First-principles data

Nb3Mo13 (Amm2), at 5 GPa by DFT-PBEsol => D(E) averaged from about 0.4 eV below to about 0.4 eV above EF 0.554 states/eV per atom
Fe2Pd6Au (Fmmm), in the ferromagnetic phase by DFT-PBEsol => D(E) averaged from about 0.4 eV below to about 0.4 eV above EF 0.829 states/eV per atom, spin polarisation near the Fermi level -45.71 %, maximum local spin moment 3.108 μ_B
rutile VO2, ↑↓↑↓ spin order by DFT-r2SCAN => D(E) averaged from about 0.4 eV below to about 0.4 eV above EF 0.598 states/eV per atom
TiSn2NbSe3S5 (Pm) by rev-vdW-DF2 => D(E) averaged from about 0.4 eV below to about 0.4 eV above EF 0.304 states/eV per atom